Computed values

YScRhPt in P4mm, neutral Pt on the Rh site, supercell size: 32 atoms | r2SCAN+SOC | density of states within about 0.4 eV of the Fermi level: 0.533 states/eV per atom
Rh$_{2}$CoAl$_{4}$ in P4/mmm, Ni replacing Rh (site 1 of 2), substituted fraction x = 1/8 | DFT-PBEsol | density of states within about 0.4 eV of the Fermi level: 0.463 states/eV per atom | spin polarisation near the Fermi level: -0.35 % | net spin moment of the cell: 0.573 μB | largest spin moment on one atom: 0.448 μB
VW$_{3}$Co$_{4}$Ge$_{4}$ in Pm | DFT-r2SCAN | density of states within about 0.4 eV of the Fermi level: 0.661 states/eV per atom | energy of mixing from VCoGe and WCoGe in the Pnma structure: -8.122 meV/atom
MnGaGe in P4/nmm, Ti replacing Ga, substituted fraction x = 1/8 | r2SCAN+rVV10 (remark: doubtful) | density of states within about 0.4 eV of the Fermi level: 0.463 states/eV per atom | spin polarisation near the Fermi level: -20.29 % | net spin moment of the cell: 23.53 μB | largest spin moment on one atom: 3.429 μB
BaRhCu2 in R3m | DFT-HSE06 | density of states within about 0.4 eV of the Fermi level: 0.390 states/eV per atom
ZrPtNiPd$_{3}$ in R3m | DFT-r2SCAN | density of states within about 0.4 eV of the Fermi level: 0.750 states/eV per atom
Y3AlN in Cmcm, neutral Y vacancy (14-fold site), 30-atom cell | HSE12+SOC | density of states within about 0.4 eV of the Fermi level: 0.456 states/eV per atom
CoNiSi$_{4}$ in Pmmn, Cu replacing Co, substituted fraction x = 1/4 | DFT-PBEsol | density of states within about 0.4 eV of the Fermi level: 0.213 states/eV per atom